DFT results

crystal; space group; case; method; remark; result
KAuCl2(11-20) slab; P63/mmc; film thickness 12.4 Å; HSE06; -; calculated direct band gap 4.778 eV
SnSb2Te4; R-3m; Al substituting for Sn, 1 in 4; rev-vdW-DF2; -; substitutional energy 0.30 eV
AgBi3O4Br2; Amm2; -; vdW-DF2; -; calculated energy gap 1.59 eV
NbS2; R3m; isolated sheet, 4L; r2SCAN+D3(BJ); -; density of states N(E) averaged over approximately EF ± 0.2 eV 0.654 states/eV per atom
UReO6; P4/mmm; -; PBEsol; -; cell volume per atom 15.5 Å^3/atom
RbCdBiBr2Cl4; C2; -; PBEsol; -; ΔEf -1.27 eV per atom
Pd3Au4(0 1 0) slab; Immm; film thickness 5.9 Å; MACE-MPA-0 (machine-learned potential); -; surface formation energy 1.26 J/m²
Co5Cu3Al2; Pm; -; r2SCAN; doubtful; ΔH_mix relative to Cu4Al (R-3m) and Co4Al (R-3m) 88.26 meV/atom
La2Rh5B4; Fmmm; Pt substituting for Rh (site 1 of 3), 1 in 15; HSE06; -; density of states N(E) averaged over approximately EF ± 0.4 eV 0.274 states/eV per atom
Cu2InAlTe4; I-42m; Ag incorporated on the Cu sublattice, 10% Ag substitution; HSE06; -; "calculated largest gap near EF 1.139 eV; calculated energy gap between occupied and unoccupied states 1.139 eV"
WSb2S; C2/m; -; PBEsol; -; cell volume per atom 23.3 Å^3/atom
MgZn2P2(11-20) slab; P-3m1; film thickness 9.8 Å; HSE06; -; calculated direct band gap 1.404 eV